Computed values

[GW (G₀W₀@PBE)] InGaS2 [Pmn21]: computed direct band gap = 2.525 eV